DFT results

- InGaZnO4 (amorphous, quench rate = 270 K/ps), Zn atom (bonded to 4 O at 1.87 to 2.01 Å), quenched structure 3, no defects: r2SCAN with semicore states (remark: such values missed their lab check; a learned potential made the glass) ⁶⁷Zn quadrupolar coupling constant C_Q -22.3 MHz